First-principles data

r²SCAN+rVV10 run on single Ru adatom on monolayer MoS2 finished: nearest-neighbor S distance at the saddle point of the minimum-barrier hop = 2.20 Å, zTS − z_top(clean) for the lowest-barrier hop = 1.26 Å, Bader charge at the saddle point for the most favorable hop = 0.48 e, absolute value of the Hirshfeld-projected spin moment on the adatom, easiest-hop TS = 1.64 μ_B
r²SCAN+rVV10 run on a single Ni adatom on monolayer 1T-HfS2 finished: nearest-neighbor S distance at the saddle point of the minimum-barrier hop = 2.08 Å, zTS − z_top(clean) for the lowest-barrier hop = 0.66 Å, Bader charge at the saddle point for the most favorable hop = 0.25 e, absolute value of the Hirshfeld-projected spin moment on the adatom, easiest-hop TS = 0.00 μ_B